First-principles data

Fe4Ir (R-3m), elements: metals | r²SCAN | lowest antisite pair formation energy: 0.11 eV
AsS2 (C2/m) | r2SCAN+rVV10 | V/N: 21.5 A^3/atom
Zn2Sn2As3N (C2), neutral Zn vacancy | r²SCAN | vacancy-induced change in total magnetic moment: 0.00 μ_B
strontium scandium oxide (Sr3Sc4O9) (R3) | an estimate of Ce³⁺'s light (r2SCAN+U ΔSCF and a learned potential's force constants, scaled to measurement) | predicted energy of the 5d–4f luminescence of Ce³⁺: 1.97 eV